DFT results

## 1T'-molybdenum(IV) telluride, ultrathin sheet, 2 layers
LDA results
remark: doubtful: the average over energy may be far from the value at the Fermi level itself, and can even change the other way
density of states within about 0.2 eV of the Fermi level: 0.272 states/eV per atom

## Mo9B5P (#65), close pair
PET-OMAD-S (machine-learned potential) results
interaction energy of the pair (negative for attraction): -0.045 eV

## In2Ga2S2TeSe (#157), S_In[0] center (next to 1 In, 1 Se and 2 Te), 24-atom cell
PBEsol+D3 results
remark: doubtful
net spin moment of the cell: 0.022 μB
largest spin moment on one atom: 0.010 μB

## CsCuCl2Br (Cmcm), (100) surface, 14.5 Å film
PBEsol results
calculated band gap: 0.0 eV

## B4N3As (#25), Ge_B center (next to 4 N), 6.25% Ge
GFN1-xTB (tight binding) results
density of states within about 0.4 eV of the Fermi level: 0.102 states/eV per atom

## MgAl2 (#65)
PBE results
density of states within about 0.4 eV of the Fermi level: 0.417 states/eV per atom

## zincblende aluminium arsenide(110) surface (#216), 6.1 Å film
r2SCAN results
electron affinity: 5.0 eV
experimental value: AlAs (F-43m): electron affinity = 3.5 eV (300 K)

## MgMnGe(001) surface (#129), 12.9 Å film
PBEsol results
surface energy: 0.9 J/m²